Computed values

Crystal & Space group & Case & Method & Remark & Result \\
\hline
α-cristobalite SiO$_{2}$(101) with 4.9 Q³ silanols/nm² & - & O atom (in C4H12NO3Si; bonded to O and Si; accepting an H bond from O) of the adsorbed product of the step O-SiH2(NEt2)* + O3 → O-SiH(NEt2)(OOOH)* (earlier: SiH2(NEt2)2 binds at O-H and loses NEt2 as HNEt2), at a coverage of 0.61/nm² & r²SCAN on r²SCAN+rVV10 geometries & the product may have lower forms; less sure, as electrons probably drifted into a level that the hole pulls down & atoms-in-molecules (AIM) charge on O with the core vacancy present and its charge counted -0.53 e; Bader electron gain ΔN of the adsorbate in response to core ionization (overestimates the transferred charge) 0.13 \\
hydroxylated monoclinic HfO2(-111), with 2.3 terminal OH and 2.3 bridging OH per nm² & - & surface O atom (bonded to Hf, and to W of the adsorbate; 0.2 Å above the adsorbate-free surface's top heavy atom) beside reacted WCl6 (split into Cl5W (on Hf and O) and Cl (on Hf)), coverage 0.76 per nm² & r²SCAN on r²SCAN+rVV10 geometries & other products may be lower; less sure, as electrons probably drifted into a level that the hole pulls down & atoms-in-molecules (AIM) charge on O with the core vacancy present and its charge counted -0.67 e \\
hydroxylated m-ZrO$_{2}$(-111) slab with 4.5 bridge-bonded OH per nm² of surface & - & surface O atom (bonded to H and Zr; accepting an H bond from O; 0.4 Å above the adsorbate-free surface's top heavy atom) beside intact adsorbed MeSO3H, at a coverage of 0.75/nm² & r²SCAN on r²SCAN+rVV10 geometries & at best metastable, as a reacted form is lower; a bond of the surface opens & ground-state Bader charge of O -1.27 e; atoms-in-molecules (AIM) charge on O with the core vacancy present and its charge counted -0.79 e \\
hexagonal lanthanum(III) oxide & P-3m1, no. 164 & Zr$_{La}$, charge -1, atom: O with 5 La at 2.48 to 2.81 Å, 3.4 Å from the defect & r2SCAN meta-GGA & - & ground-state Bader charge of O -1.42 e; O Bader charge variation ΔQ with respect to the perfect lattice 0.02 e \\
OH-terminated α-Al$_{2}$O$_{3}$(0001) with terminal and bridging OH densities of 5.1 and 5.1 nm⁻², respectively & - & surface O atom (bonded to 3 Al; 2.4 Å below the adsorbate-free surface's top heavy atom) beside reacted HNMe2 (turned into C2H8N (with H from the slab, with no bond to the surface)), at a coverage of 0.73/nm² & r²SCAN on r²SCAN+rVV10 geometries & other products may be lower & ground-state Bader charge of O -1.66 e; atoms-in-molecules (AIM) charge on O with the core vacancy present and its charge counted -0.93 e \\